Computed values

monoclinic hafnium(IV) oxide, substitutional C on the O site, on the 4e site with 3 Hf + 1 O neighbours at a mean 2.19 Å by DD-RSH-CAM (remark: this charge state isn't settled) => distance from the C atom to its nearest neighbour, Hf (charge 0) 2.15 Å, displacement of the C atom from the lattice site (charge 0) 0.21 Å, distance from the C atom to its nearest neighbour, Hf (charge -1) 2.09 Å, displacement of the C atom from the lattice site (charge -1) 0.21 Å, distance from the C atom to its nearest neighbour, Hf (charge -2) 2.01 Å, displacement of the C atom from the lattice site (charge -2) 0.23 Å